Calculated properties

1. rhombohedral Li4Mg2PbSn (space group No. 166): DFT-r2SCAN volume 19.0 Å³/atom
2. rhombohedral W2MoN3 (space group No. 146), ε_biax = +0.8% in the (0001) plane: DFT-PBE density of states within about 0.4 eV of the Fermi level 0.668 states/eV per atom
3. KLiTaNbO6 (space group R3): DFT-PBEsol mean electron mass 2.38 m_e
4. orthorhombic SnSi3C2Ge2 (space group No. 25): DFT-PBE energy of formation 0.43 eV/atom
5. CsCl-type VRu, ε_biax = +2% in the (001) plane: WC density of states within about 0.2 eV of the Fermi level 1.538 states/eV per atom, mean Fermi velocity 3.064 10⁵ m/s
6. hexagonal zirconium nitride (space group No. 194), ε_biax = +3% in the (0001) plane: DFT-PBE (remark: doubtful) mean Fermi velocity 4.497 10⁵ m/s
7. BaSnHf2O6 (space group Pmm2): DFT-PBEsol density 8.327 g/cm³, mean distance to the nearest neighbour 2.151 Å, lattice constant a 4.127 Å, lattice constant b 8.252 Å, lattice constant c 4.152 Å, mean distance from the Sn site to its 4 nearest neighbours 2.392 Å
8. BaCaZr2O6 (space group P4/mmm): DFT-PBE (remark: doubtful: it includes the strain energy of another functional's geometry) energy of formation -3.18 eV/atom
9. 3C-silicon carbide, ε_biax = +2% in the (111) plane: DFT-PBE energy relative to the unstrained cell 14.04 meV/atom, mean in-plane stress, positive in tension 10.54 GPa
10. orthorhombic Fe2CoPd (space group No. 65): PET-OMat-S (machine-learned potential) shear modulus (Hill average) 50.82 GPa, Young's modulus (Hill average) 138.6 GPa
11. SnCSi2O8 (space group P3m1), at 1.5 GPa: HSE06@PBE calculated smallest direct gap 4.806 eV
12. W2MoSi6 (space group C222): PET-OMat-S+D3(BJ) (machine-learned potential) volume 13.1 Å³/atom
13. hexagonal TiWPS (space group No. 187): DFT (LDA) density of states within about 0.2 eV of the Fermi level 0.735 states/eV per atom
14. tetragonal Sn5ZnO6 (space group No. 99): DFT (LDA) mean electron mass 0.35 m_e
15. trigonal CaMn3Te4 (space group No. 164): DFT-PBE (remark: not the ground state) energy of formation -0.40 eV/atom
16. Hf6NbC4N3 (space group R3m): PET-OMAD-S (machine-learned potential) shear modulus (Hill average) 161.0 GPa, Young's modulus (Hill average) 396.8 GPa, elastic constant C11 449.5 GPa, elastic constant C12 130.5 GPa, elastic constant C13 160.8 GPa, elastic constant C33 417.9 GPa
17. rhombohedral KLiBi2O6 (space group No. 155): SevenNet-l3i5 (machine-learned potential) (remark: without LO-TO splitting) top optical phonon 641 cm-1
18. hexagonal aluminum nitride (space group No. 194): DFT-PBEsol lowest optical phonon at the zone centre (negative if imaginary) 200.1 cm⁻¹, mean electronic relative permittivity 5.288; vs experimental value: AlN (P63mc): electronic permittivity = 4.6
19. cubic titanium nitride (space group No. 225), lattice parameters set to ZrN values: DFT (LDA) elastic constant C44 132.3 GPa, Poisson's ratio (Hill average) 0.122, longitudinal speed of sound in a polycrystal 6.913 km/s, transverse speed of sound in a polycrystal 4.535 km/s, elastic Debye temperature 652.9 K; vs experimental value: unstrained TiN (B1, Fm-3m): Debye temperature = 636 K (calorimetric, computed per mole of metal atoms, not per mole of all atoms, low-temperature specific heat); unstrained TiN (cubic, Fm-3m): Poisson's ratio = 0.19
20. rhombohedral PbMgS2 (space group No. 166): MACE-MPA-0 (machine-learned potential) energy of formation -0.93 eV/atom
21. defect chalcopyrite CdGa2S4 (space group I-4), +3% uniaxial strain along [100]: PET-MAD-S 1.6 (machine-learned potential) energy relative to the unstrained cell 2.574 meV/atom, uniaxial stress, positive in tension 1.262 GPa
22. TaMnB4 (space group R3m): DFT-PBEsol lattice constant a 2.995 Å, lattice constant c 20.07 Å, density 8.915 g/cm³, mean distance to the nearest neighbour 1.905 Å, shortest distance from B to its first shell of neighbours 1.729 Å, longest distance from B to its first shell of neighbours 2.035 Å
23. monoclinic Mo4Se3S5 (space group No. 8), ε_biax = -1.2% in the (100) plane: r²SCAN+rVV10 hole mass (harmonic mean over directions) 0.875 m_e
24. NaBeSb (space group P63/mmc), -0.8% biaxial strain in the (0001) plane: HSE06@PBE calculated smallest direct gap 2.172 eV
25. orthorhombic B2NP (space group No. 25): DFT (LDA) volume 11.8 Å³/atom
26. tetragonal B2S2Te (space group No. 109), uniaxial [110] strain of -3.6%: DFT-HSE06 calculated smallest direct gap 2.492 eV
27. trigonal zinc silicon nitride (space group No. 156): revPBE elastic Debye temperature 639.5 K
28. rhombohedral In2Ga3As5 (space group No. 160), ε_biax = -0.75% in the (0001) plane: DFT-PBEsol lattice constant a 4.092 Å, lattice constant c 50.85 Å, density 5.495 g/cm³, mean distance to the nearest neighbour 2.479 Å, shortest distance from In to its first shell of neighbours 2.569 Å, longest distance from In to its first shell of neighbours 2.629 Å
29. InTeI (space group P21/c): optB88-vdW hole mass (harmonic mean over directions) 0.623 m_e
30. cubic rubidium (space group No. 229): LDA+SOC calculated band gap 0.00 eV; vs experimental value: band gap = 0 eV (a metal, no gap)
31. monoclinic Ti2ZrWSi4 (space group No. 6): DFT-PBEsol density of states within about 0.2 eV of the Fermi level 0.542 states/eV per atom
32. hexagonal Nb5C6 (space group No. 193): DFT-r2SCAN lattice constant a 5.499 Å, lattice constant c 10.10 Å, density 6.741 g/cm³, mean distance to the nearest neighbour 2.212 Å